compound & theory & Ta–Br bond distance (reacting bond, first reactant) [angstrom] & Mayer bond order (MBO) of the reactive Ta–Br bond in the first reactant & first reactant's Hirshfeld charge on tantalum [e] \\
\hline
gas-phase insertion reaction of GeH$_2$ with TaBr$_5$ giving Ta(GeH$_2$Br)Br$_4$ & ωB97X-D3(BJ) & 2.46 & 1.15 & 0.48 \\